Calculated properties

Calculations on LaY2SnN in P4/mmm with DFT-r2SCAN yield a cell volume per atom of 23.7 Å3/atom.